GaAlP2 (P3m1), -3% uniaxial strain along [11-20] by DFT (PBEsol) => lattice constant a 3.847 Å, lattice constant c 6.362 Å, density 3.298 g/cm³, mean distance to the nearest neighbour 2.339 Å, shortest distance from Ga to its first shell of neighbours 2.339 Å, longest distance from Ga to its first shell of neighbours 2.360 Å
tungsten phosphide (No. 216) by TPSS => density of states within about 0.2 eV of the Fermi level 1.379 states/eV per atom, mean Fermi velocity 3.512 10⁵ m/s